Simulation summary

TASK gives PbCdSe2 (#156) a directional harmonic mean hole mass ⟨1/mh*⟩⁻¹ of 0.856 mₑ.
r²SCAN predicts that TiMoN2 (P63/mmc) has an elastic stiffness c33 of 788.9 GPa and an elastic stiffness c44 of 224.8 GPa.